Calculated properties

- a-InGaZnO4 terminated by OH at an areal density of 6.9 nm⁻², band of the bend of OH bonded to two Zn (mixed with the Mo-O stretch of O bonded to Ga and Mo; the 2nd highest in wavenumber of 3 such; one mode per cell) at the reacting site before the step O-MoO2Cl* + H2O → O-MoO2(OH)* + HCl (earlier: MoO2Cl2 binds at O-H and loses Cl as HCl), supercell cross-section 1.2 nm²: DFT-PBEsol (remark: not checked against measurements; one small patch, and a learned potential made the glass; rough, from few k-points) IIR per cell (in-plane, x + y) 410 km/mol
- near-interface oxygen vacancy in a-Al2O3/a-SiO2, 6.1 Å into the amorphous SiO2 from interface 1, total charge 0, reaction: among the atoms of Si-Si + a free H atom, a step that forms Si-H: DFT-r2SCAN (remark: one path at one site in one model; a more direct path may be much lower; may include a change elsewhere in the stack; the start is hardly a minimum; only H's modes are counted; not checked against measurements) zero-point energy of the transition state minus that of the reactant state, with hydrogen 0.009 eV, zero-point correction to the forward migration or reaction barrier for ²H 0.006 eV, zero-point energy correction to the reverse barrier for hydrogen -0.206 eV, ZPE(transition state) − ZPE(final state) for deuterium -0.146 eV, zero-point energy correction to the reaction energy, with hydrogen 0.215 eV, reaction-energy shift from zero-point motion for ²H 0.152 eV
- aqueous cleavage of the B-O bond of BF2-OSi(OH)3 (a cluster model of borosilicate glass) by HF with HCl, 1 M pre-complexed etchant, +3 explicit H2O, associative route: LC-ωPBE-D3(BJ)/SMD//B3LYP-D4 (remark: this method missed its lab check; in ωB97M-V/SMD it lies below a neighboring minimum, so is no barrier from that side) TS2 free energy referenced to the free reactants (H-transfer step, T = 25 °C) -30.1 kJ/mol
- gas-phase ion-pair formation e⁻ + GeF(hmds) → Ge(hmds)⁺ + F⁻ + e⁻, hmds: bis(trimethylsilyl)amido: PBE0-D3(BJ)//ωB97X-D3(BJ) (remark: not checked against measurements) thermochemical reaction threshold ΔE(0 K) 7.83 eV
- Be-substituted InSb (F-43m, 1.56% Be occupancy on the In site, 2.3×10²⁰ cm⁻³), regular array of uncharged dopant atoms, r2SCAN+rVV10-optimized cell of the undoped host, spin-orbit effects omitted: TASK on r2SCAN geometries (remark: the same calculation in HSE06 missed its lab check) calculated change in Eg on adding as many holes to the undoped host in jellium 0.002 eV, increase in the optical gap ΔEg,opt (undoped host, equal hole density in jellium) 0.272 eV, optical effective mass of the undoped host with the same number of holes in a jellium background 0.353 m0, unscreened plasma energy of the pristine host with as many holes and a uniform compensating background charge 0.938 eV
- hydroxylated monoclinic HfO2(-111), with 2.3 terminal OH, 2.3 bridging OH and 2.3 H2O per nm², C atom (in C2H7N, which has no bond to the surface; bonded to 3 H and N; one of 2 alike) of reacted Hf(NMe2)4 (split into C6H19HfN3 (with H from the slab, on Hf and O) and C2H7N (with H from the slab, with no bond to the surface)), coverage 0.76 per nm²: HSE06 ΔSCF on r2SCAN+rVV10 geometries (remark: not checked against measurements; other products may be lower) carbon 1s core-electron binding-energy shift relative to C bonded to 3 H and N in gaseous Hf(NMe2)4, averaged over 8 such atoms 0.34 eV
- (010)-oriented β-Ga2O3 with a hydroxylated surface, 5.8 terminal and 5.8 bridge-bonded OH per nm², reaction O-Sn(iPr)(NMe2)2* + H2O → O-Sn(iPr)(NMe2)(OH)* + HNMe2 (co-reactant's ligand exchange; following O-H* + Sn(iPr)(NMe2)3 → O-Sn(iPr)(NMe2)2* + HNMe2; the grafted Sn is bonded to one O and two OH of the surface), periodic surface cell, 1.37 nm²: HSE06-D3(BJ)//r2SCAN+rVV10 (remark: r2SCAN+rVV10 missed its lab check on barriers; a barrierless path may exist; a higher saddle may lie on the way; other bonds change too; the barrier may be largely the molecule's release from another site; the path ends above the lowest product, and the step's own rise may be far lower; the reference surface relaxed to a lower form) overall energy barrier including desorption (largest rise from any state to a later one) 1.16 eV
- rearranged bare β-Si3N4(0001) after 3-for-1 replacement of nitrogen by bromine (4.0 N replaced per nm²), reaction N(surface) + 3 HBr(g) → 3 Br(surface) + NH3(g), 1.50 nm^2 surface supercell: HSE06//r2SCAN+rVV10 (remark: not checked against measurements; a rebuilt layer, which a real surface needn't reach; its edge-sharing tetrahedra may be unusually reactive) coverage-averaged reaction energy, 0 → this coverage -2.66 eV, interval-averaged reaction energy (coverage from 2.7/nm² to the current coverage) 1.00 eV